Computed values

H2 adsorbed on bare amorphous InGaZnO4 (coverage 0.86 per nm², intact) was studied in HSE06-D3//r2SCAN+rVV10 (remark: not checked against measurements; one small patch, and a learned potential made the glass), where its Ead (negative values indicate attraction to the surface) equals -0.22 eV.